With r²SCAN, we obtain for PrFe4B4 (P42/n) an average volume per atom of 11.0 Å3/atom.
Calculations on K2Pb2Se3 (C2/c) with r²SCAN+rVV10 yield a formation energy of -0.94 eV/atom.
Calculations on Ti3SnC (Cmcm, #63) with r²SCAN yield a bulk elastic modulus of 140 GPa.
Calculations on CaTeO4 (Pbcn) with the RPA on formation and cohesion (on r²SCAN's orbitals) yield a formation energy E_f at the RPA level of -2.01 eV/atom and a RPA cohesive energy of 4.28 eV/atom.